Computed values

RPBE predicts that L12 Ir₃U (compare: elements) has a band gap in RPBE of 0.00 eV. In experiments on it, the band gap is 0 eV (AuCu3 type, a metal, no gap).
RPBE predicts that monoclinic MoTi₅N₆ [C2/m, No. 12] (compare: mixture) has a band gap in RPBE of 0.00 eV.
RPBE predicts that monoclinic SnRh₂As [P2₁/c, No. 14] (compare: mixture) has a band gap in RPBE of 0.00 eV.
RPBE gives monoclinic Ga₂SrGe₂O₈ [C2/c, No. 15] (compare: structure) a band gap in RPBE of 3.12 eV.
RPBE predicts that cubic RhMn [Pm-3m, No. 221] (compare: elements) has a band gap in RPBE of 0.00 eV.
RPBE predicts that hexagonal CuNiMg₄ [P6₂22, No. 180] (compare: mixture) has a band gap in RPBE of 0.00 eV.
RPBE gives Ruddlesden-Popper IrSr₂O₄ (compare: mixture) a band gap in RPBE of 0.00 eV. In experiments on it, the optical gap is 0.3 eV (298 K, approximate value, optical conductivity).
RPBE gives tetragonal Hf₅BN₄ [I4/m, No. 87] (compare: mixture) a band gap in RPBE of 0.00 eV.
RPBE predicts that hexagonal BiCuBa [P6₃/mmc, No. 194] (compare: mixture) has a band gap in RPBE of 0.00 eV.